Relaxed structures from a DFT study of Al on Zr's site next to Ti on Hf's site in HfZrO4 (Pc); polar orthorhombic phase, Hf and Zr in alternate (001) planes

They can include metastable forms, forms that only their symmetry keeps from distorting, and reference structures, such as a clean host or a free molecule. Many lattices were held, and may come from another functional. Learned potentials proposed many of the starting structures, and made any amorphous part.

A supercell with the defect (1 Al, 23 Hf, 96 O, 1 Ti and 23 Zr atoms, net moment 1 μB), relaxed in HSE06:
144
Lattice="-5.2731 -10.1022 5.0861 -5.25 5.0511 -10.1482 5.2808 -5.0511 -10.1641" pbc="T T T"
Al -0.395 -1.135 -17.533
O -1.403 -4.886 -16.469
O -1.431 0.127 -16.481
O -0.704 -2.189 -15.963
Hf -2.443 -6.248 -15.215
Hf 0.178 -3.853 -15.216
Hf -2.456 -1.19 -15.196
O -3.805 -5.23 -13.957
O -1.178 0.19 -13.959
O -1.175 -4.875 -13.95
O -3.792 -0.163 -13.932
O -4.511 -7.921 -13.451
O -1.888 -7.271 -13.459
O -4.539 -2.86 -13.43
O 0.714 -2.86 -13.427
O -1.91 -2.188 -13.425
Zr -2.766 -8.99 -12.749
Zr -5.382 -6.264 -12.692
Zr -0.138 -6.239 -12.676
Zr -2.772 -3.873 -12.675
Zr 2.486 -3.867 -12.679
Zr -0.152 -1.185 -12.69
Zr -2.749 1.215 -12.681
O -4.169 -10.325 -11.613
O -1.432 -9.952 -11.413
O -4.038 -5.236 -11.399
O 1.205 -5.223 -11.404
O -1.423 -4.881 -11.396
O 3.806 -4.877 -11.37
O -4.038 -0.098 -11.384
O -1.418 0.195 -11.392
O -3.348 -7.946 -10.887
O -5.987 -7.285 -10.916
O -0.716 -7.26 -10.877
O -3.357 -2.814 -10.894
O 1.897 -2.834 -10.896
O -5.973 -2.194 -10.87
O -0.729 -2.187 -10.871
O -3.326 2.362 -10.807
Hf -2.45 -11.298 -10.165
Hf -5.069 -8.967 -10.216
Hf 0.189 -3.872 -10.151
Hf -5.094 1.217 -10.166
Hf 0.2 -8.912 -10.134
Hf -2.453 -6.261 -10.146
Hf 2.881 -6.237 -10.084
Hf -5.067 -3.874 -10.137
Hf -2.444 -1.155 -10.119
O -3.825 -10.279 -8.964
O -1.169 -9.935 -8.893
O -3.802 -5.215 -8.881
O 1.498 -5.207 -8.877
O -6.426 -4.869 -8.853
O -1.168 -4.879 -8.879
O -3.79 -0.013 -8.866
O -6.396 0.226 -8.86
O -1.151 0.174 -8.874
O 4.229 -4.982 -8.813
O -1.923 -12.284 -8.372
O -4.551 -7.918 -8.374
O 0.745 -7.888 -8.357
O -7.176 -7.23 -8.363
O -1.908 -7.242 -8.356
O 0.721 -2.872 -8.356
O -4.522 -2.818 -8.383
O -7.172 -2.169 -8.352
O 3.427 -7.234 -8.265
O -1.924 -2.168 -8.349
O -4.664 2.495 -8.295
Zr -0.137 -11.304 -7.603
Zr -2.789 -8.921 -7.638
Zr 2.495 -8.91 -7.585
Zr -5.421 -6.259 -7.575
Zr -0.143 -6.227 -7.594
Zr -8.058 -3.884 -7.57
Zr -2.779 -3.863 -7.602
Zr 2.512 -3.863 -7.6
Zr -5.416 -1.188 -7.584
Zr -0.126 -1.201 -7.614
Zr -2.72 1.193 -7.531
O -9.435 -5.108 -6.466
O -4.047 -10.274 -6.369
O 1.207 -10.262 -6.334
O -1.419 -9.916 -6.339
O -4.067 -5.213 -6.324
O 1.204 -5.224 -6.313
O -6.757 -4.952 -6.266
O -1.424 -4.866 -6.319
O -4.054 -0.159 -6.329
O -1.408 0.161 -6.331
O -8.64 -2.799 -5.852
O -0.729 -12.323 -5.831
O -3.355 -7.89 -5.825
O 1.906 -7.904 -5.789
O -5.987 -7.258 -5.773
O -0.717 -7.249 -5.806
O -3.361 -2.839 -5.811
O 1.916 -2.844 -5.812
O -5.992 -2.234 -5.822
O -0.713 -2.197 -5.797
O -3.348 2.175 -5.774
Hf 0.189 -14.022 -5.061
Hf -2.434 -11.288 -5.092
Hf -5.071 -8.93 -5.074
Hf 0.174 -8.926 -5.07
Hf -2.443 -6.232 -5.063
Hf 0.185 -3.864 -5.055
Hf -2.463 -1.186 -5.061
Ti -7.636 -6.285 -5.007
Hf -5.087 -3.885 -5.041
O -8.821 -5.132 -4.084
O -3.804 -10.282 -3.833
O -1.181 -9.944 -3.808
O -3.771 -5.216 -3.794
O -6.352 -4.926 -3.773
O -1.162 -4.88 -3.792
O -3.825 -0.176 -3.8
O -1.191 0.195 -3.807
O -1.904 -12.318 -3.315
O -4.556 -7.918 -3.295
O -7.262 -7.231 -3.329
O -1.906 -7.242 -3.283
O -4.542 -2.863 -3.264
O 0.727 -2.857 -3.261
O -1.931 -2.19 -3.305
Zr -2.774 -8.926 -2.543
Zr -5.379 -6.239 -2.51
Zr -0.141 -6.239 -2.514
Zr -2.772 -3.847 -2.51
Zr -0.16 -1.165 -2.549
O -4.04 -10.272 -1.28
O -1.409 -9.92 -1.248
O -4.063 -5.216 -1.241
O -1.411 -4.867 -1.23
O -3.365 -7.874 -0.763
O -6.029 -7.301 -0.782
O -0.741 -2.215 -0.775
O -3.34 -2.842 -0.689
Hf -2.441 -11.275 0.001
Hf -5.07 -8.927 0.005
Hf -2.452 -6.239 0.028
O -3.816 -10.271 1.219
O -3.802 -5.203 1.277
O -4.545 -7.883 1.732
